At the r2SCAN meta-GGA level, a (001) slab of Fe₅GeNi₆ [Immm, No. 71] (15.7 Å slab) shows a surface energy of 2.55 J/m². At the DFT (PBEsol) level, a (010) slab of Fe₄MnNi [Amm2, No. 38] (4.2 Å slab) (remark: doubtful) shows a surface energy of 2.68 J/m². According to optB88-vdW, the (010) surface of GeS2 [Fdd2] (15.0 Å film) (remark: doubtful: it includes the strain energy of another functional's geometry) has a surface energy of 0.36 J/m². According to r2SCAN+SOC, a (101) slab of rutile tungsten(IV) oxide (4.7 Å slab) has a surface energy of 1.34 J/m². According to HISS, the (110) surface of Pd2InAl [P4/mmm] (8.6 Å film) (remark: doubtful: it includes the strain energy of another functional's geometry) has a surface energy of 1.20 J/m². At the HSE12 level, a (112̄0) slab of BiN₂STi₄ [P6̄m2, No. 187] (6.4 Å slab) (remark: doubtful: it includes the strain energy of another functional's geometry) shows a surface energy of 1.42 J/m². According to HISS, a (112̄0) slab of La₂PdPt [R3̄m, No. 166] (6.3 Å slab) (remark: doubtful: it includes the strain energy of another functional's geometry) has a surface energy of 1.01 J/m². At the r2SCAN+D3(BJ) level, a (100) slab of AuNb [Cmme, No. 67] (5.4 Å slab) shows a surface energy of 2.24 J/m². At the PET-OMat-S (machine-learned potential) level, a (110) slab of AlCuPt [F4̄3m, No. 216] (10.2 Å slab) shows a surface energy of 1.13 J/m². According to HISS, the (110) surface of Ti8Ir2Ga [C2/m] (8.2 Å film) (remark: doubtful: it includes the strain energy of another functional's geometry) has a surface energy of 2.21 J/m². According to DFT (PBEsol), the (110) surface of ScPdCuSn [F-43m] (6.8 Å film) has a surface energy of 1.34 J/m². At the DFT-LDA level, a (010) slab of Te₃TiZr [P2₁/m, No. 11] (5.7 Å slab) (remark: doubtful: it includes the strain energy of another functional's geometry) shows a surface energy of 0.81 J/m². According to r2SCAN meta-GGA, a (001) slab of La₂Pd₂Pt [Immm, No. 71] (12.1 Å slab) has a surface energy of 1.40 J/m². According to PET-OMat-S (machine-learned potential), the (0001) surface of Cu2Sn3 [R-3c] (7.9 Å film) has a surface energy of 0.79 J/m². According to r2SCAN meta-GGA, a (101̄0) slab of D019 Ir₃Mo (14.2 Å slab) has a surface energy of 3.06 J/m². According to r2SCAN+D3(BJ), a (100) slab of ordered FrBr₀.₈I₀.₂ [Immm, No. 71] (7.9 Å slab) has a surface energy of 0.22 J/m². According to DFT (PBEsol), the (110) surface of TiTaMoRh [F-43m] (11.1 Å film) has a surface energy of 2.78 J/m². At the DFT (PBEsol) level, a (101̄0) slab of Al₄CaIr₂Rh [R3̄m, No. 166] (6.1 Å slab) shows a surface energy of 1.68 J/m². At the DFT (PBEsol) level, the (010) surface of K2SrZn2S4 [C2/m] (4.0 Å film) shows a surface energy of 0.38 J/m². At the PBEsol+SOC level, the (100) surface of CaMnIrGe2 [I-4m2] (4.0 Å film) (remark: doubtful: it includes the strain energy of another functional's geometry) shows a surface energy of 1.39 J/m². At the r2SCAN meta-GGA level, the (001) surface of CaIrGa4 [Pmma] (20.7 Å film) shows a surface energy of 1.07 J/m². At the r2SCAN meta-GGA level, a (100) slab of Ag₄Cl₅Na [I4/mmm, No. 139] (3.9 Å slab) shows a surface energy of 0.34 J/m². At the PET-OMat-S (machine-learned potential) level, a (101̄0) slab of ScSe₂Y [P3̄m1, No. 164] (9.9 Å slab) shows a surface energy of 0.66 J/m². According to DFT (PBEsol), the (010) surface of Fe3B [Pnma] (16.3 Å film) has a surface energy of 3.35 J/m². According to r2SCAN meta-GGA, a (112̄0) slab of CsORb [R3m, No. 160] (10.3 Å slab) has a surface energy of 0.29 J/m². At the r2SCAN meta-GGA level, a (010) slab of Ga₃Y₄Zn [Imm2, No. 44] (10.7 Å slab) shows a surface energy of 1.37 J/m². At the DFT (PBEsol) level, the (001) surface of Nb6Mo5Rh [Immm] (13.5 Å film) shows a surface energy of 3.04 J/m². At the DFT (PBEsol) level, a (110) slab of zircon scandium orthovanadate (9.6 Å slab) shows a surface energy of 0.76 J/m². At the DFT (PBEsol) level, a (101̄0) slab of Ag₂CaIn [P6₃/mmc, No. 194] (4.1 Å slab) shows a surface energy of 1.02 J/m². At the BEEF-vdW level, a (100) slab of Cs₂H₄Pd [P4₂/mnm, No. 136] (12.2 Å slab) (remark: doubtful: it includes the strain energy of another functional's geometry) shows a surface energy of 0.20 J/m². According to DFT (PBEsol), a (0001) slab of Li₂SiZn [P6₃/mmc, No. 194] (8.1 Å slab) has a surface energy of 0.45 J/m². At the r2SCAN+rVV10 level, a (101̄1) slab of Fe₆Nb₇ [R3̄m, No. 166] (12.6 Å slab) (remark: doubtful: it includes the strain energy of another functional's geometry) shows a surface energy of 2.96 J/m².